* the gas-phase dissociation InH3(CO) → InH2(CO) + H: PBE0-D3(BJ)//ωB97X-D3(BJ) (remark: not checked against measurements) BDE at 0 K 2.93 eV
* the gas-phase dissociation Nb(SiH3)Cl4 → Nb(SiH3)Cl3 + Cl: ωB97M-V//ωB97X-D3(BJ) (remark: not checked against measurements) BDE at 0 K 3.25 eV
* the gas-phase dissociation IrCp(C2Me2) → IrCp + MeC≡CMe, C2Me2: 2-butyne: B2GP-PLYP-D3(BJ)//ωB97X-D3(BJ) (remark: not checked against measurements) BDE at 0 K 4.63 eV
* gas-phase dissociation BHMe2 → BHMe + CH3: CCSD(T)//ωB97X-D3(BJ) (remark: not checked against measurements) BDE at 0 K 4.42 eV
* gas-phase dissociation SiHMe → SiMe + H: CCSD(T)//ωB97X-D3(BJ) (remark: not checked against measurements) BDE at 0 K 3.22 eV
* reaction SbHBr(g) → SbH(g) + Br(g): ωB97M-V//ωB97X-D3(BJ) (remark: not checked against measurements) BDE at 0 K 2.57 eV
* the gas-phase dissociation RuBr(CO)4 → Ru(CO)4 + Br: B2GP-PLYP-D3(BJ)//ωB97X-D3(BJ) (remark: not checked against measurements) BDE at 0 K 2.21 eV
* the gas-phase dissociation ZnF2 → ZnF + F: B2GP-PLYP-D3(BJ)//ωB97X-D3(BJ) (remark: not checked against measurements) BDE at 0 K 5.08 eV